Q: What does optB88-vdW give for a (11-20)-oriented surface of HgAs2 (P-3m1) (7.4 Å film)?
A: The electron affinity (EA) is 3.85 eV.

Task: estimate the HSE result for a (110)-oriented surface of Sr2Ta2O7 (strontium pyrotantalate) (C2/m) (16.7 Å film).
Answer: electron affinity (EA) 1.57 eV

Task: estimate the HSE result for a (110)-oriented surface of Bi3SbS6 (Cmc2_1) (8.5 Å film).
Answer: electron affinity (EA) 3.53 eV

Q: What does r²SCAN+D4 give for the (110) surface of Li2O (P42/mnm) (9.1 Å film)?
A: The electron affinity (EA) is 0.83 eV.

Task: estimate the r²SCAN+D3(BJ)-ATM result for an atomically thin sheet of Sn4PtS8Se2 (Cm) (2 layers) (remark: doubtful: the reference from which the result counts may be unsound).
Answer: electron affinity (EA) 4.92 eV

Task: estimate the HSE result for a (11-20)-oriented surface of ordered In1.5Al0.5O3 (P-6m2) (3.4 Å film).
Answer: electron affinity (EA) 4.35 eV

Q: What does HISS give for a (101)-oriented surface of BaMg2Bi2 (I4/mmm) (8.8 Å film)?
A: The electron affinity (EA) is 3.34 eV.

Q: What does HSE give for a (10-10)-oriented surface of YSeF (yttrium fluoroselenide) (P6_3/mmc) (7.0 Å film)?
A: The electron affinity (EA) is 3.79 eV.